Computed values

formula; space group; method; remark; result
Cs2Se3Th; C2/m, No. 12; HSE06; -; theoretical electronic band gap 3.27 eV
O3Rb2Sn2; I2_13, No. 199; G0W0 with the Wannier-Mott model (from r2SCAN); with the binding by the Wannier-Mott model; theoretical E_g^opt (G0W0+BSE) 2.68 eV